DFT results

When S on the Ni site at the (101) twin boundary in MnP-type NiSi (0.99 solutes per nm² of boundary) is calculated with DFT (PBEsol) (remark: not checked against measurements; a lower structure may exist), the segregation energy from the same sort of site in bulk NiSi (negative if bound) (most stable site) is -1.70 eV.